Simulation summary

According to r2SCAN, Lu3N2 (space group No. 164) has an intrinsic resistivity at 300 K of 26.3 μΩ·cm.

At the r2SCAN level, Ca2Mg3Y (space group No. 123) shows an intrinsic resistivity at 300 K of 20.9 μΩ·cm.

At the PBEsol level, Zr2S (space group P63/mmc) shows an intrinsic resistivity at 300 K of 48.3 μΩ·cm.

At the r2SCAN level, Hf2NiZr (space group No. 123) shows an intrinsic resistivity at 300 K of 48.6 μΩ·cm.

At the PBEsol level, CuIn2PtTi2 (space group No. 187) shows an intrinsic resistivity at 300 K of 40.5 μΩ·cm.

At the r2SCAN level, Ag2Au (space group Cmcm) (on the lattice of Ag2In) shows an intrinsic resistivity at 300 K of 5.6 μΩ·cm.

At the PBEsol level, MgZn5 (space group No. 187) shows an intrinsic resistivity at 300 K of 8.2 μΩ·cm. Experiment gives MgZn5 (phase not stated) a resistivity of 23.697 μΩ cm (polycrystal, 313 K, electrical conductivity, deformed sample).

According to PBEsol, AuInSn (space group No. 216) has an intrinsic resistivity at 300 K of 11.5 μΩ·cm.

According to r2SCAN, ordered Ta0.5Nb0.5W (space group No. 6) (in the unit cell of TaW2Mo) has an intrinsic resistivity at 300 K of 6.6 μΩ·cm.

At the PBEsol level, GaLaNPd (space group No. 129) shows an intrinsic resistivity at 300 K of 27.2 μΩ·cm.

At the r2SCAN level, MoCuAl4 (space group I4/mmm) shows an intrinsic resistivity at 300 K of 10.7 μΩ·cm.

According to PBEsol, Al7Ti (space group No. 10) has an intrinsic resistivity at 300 K of 13.7 μΩ·cm.

At the PBEsol level, Ge2Ni (space group No. 58) (in the unit cell of PtGe2) shows an intrinsic resistivity at 300 K of 29.9 μΩ·cm.

At the r2SCAN level, BaScSn (space group No. 129) shows an intrinsic resistivity at 300 K of 78.0 μΩ·cm.

According to PBEsol, Sc2ZnAl (space group Pmma) has an intrinsic resistivity at 300 K of 33.0 μΩ·cm.

At the PBEsol level, Al3MoTi2 (space group No. 65) shows an intrinsic resistivity at 300 K of 21.1 μΩ·cm.